Ga5AsSb4 (space group Imm2) | SevenNet-0 (machine-learned potential) | Hill shear modulus: 17.36 GPa | Young's modulus (Voigt–Reuss–Hill average): 45.92 GPa